the gas-phase oxidative addition Ru(CH2CHCHCH2)(CO)2 + Si2H6 → Ru(CH2CHCHCH2)(SiH3)2(CO)2 was studied in ωB97X-D3(BJ) (remark: the bond is only partly broken in the product), where its Hirshfeld charge on the Ru in the product equals 0.24 e.
the gas-phase oxidative addition of CH₃CH₂I to Ru(C₆H₆) to form Ru(C₂H₅)(C₆H₆)I was studied in ωB97X-D3(BJ), where its Hirshfeld charge on the Ru in the product equals 0.32 e.
the gas-phase reaction Ru(chd)(CO)2 + Si(OOH)(OSiH3)3 → RuH(OOSi(OSiH3)3)(chd)(CO)2 (second reactant: a molecular model of a hydroperoxide; surface modeled: silica; chd: 1,3-cyclohexadiene) was studied in ωB97X-D3(BJ) (remark: a species has a lower, rearranged form), where its Hirshfeld charge on the Ru in the product equals 0.32 e.
HI oxidative addition to [Ru(dmbd)(CO)₂] forming [RuH(dmbd)I(CO)₂] in the gas phase (dmbd: 2,3-dimethylbutadiene) was studied in ωB97X-D3(BJ) (remark: a species has a lower, rearranged form; the path may end in a higher isomer of the product), where its Hirshfeld charge on the Ru in the product equals 0.28 e.
Within ωB97X-D3(BJ), the gas-phase oxidative addition Ru(CO)3 + H2O → RuH(OH)(CO)3 is found to have a Hirshfeld charge on the Ru in the product of 0.29 e.
Within ωB97X-D3(BJ), the gas-phase reaction RuO4 + Si(OH)(CH3)(OSiH3)2 → RuO3(OSi(CH3)(OSiH3)2)(OH) (second reactant: a molecular model of a silanol beside a methyl; surface modeled: a low-k organosilicate) (remark: a species has a lower, rearranged form) is found to have a Hirshfeld charge on the Ru in the product of 1.06 e.